{"formula": "P substituting for Ti at the (131) twin boundary in C54 TiSi2", "case": "1.37 solute atoms per nm², with a the shortest axis and c the longest", "xc": "PBEsol", "remark": "not checked against measurements", "segregation energy from the same sort of site in bulk TiSi2 (negative if bound) (most stable site) [eV]": -1.24}